Simulation summary

formula	space group	method	plasma frequency [eV]	rms Fermi velocity [×10⁵ m/s]	resistivity times mean free path [×10⁻¹⁶ Ω m²]	lowest plasma frequency [eV]	highest plasma frequency [eV]	resistivity times mean free path along best axis [×10⁻¹⁶ Ω m²]
AgTeCl	C2/m	r2SCAN+rVV10	2.40	4.33	40.9	1.00	3.54	21.6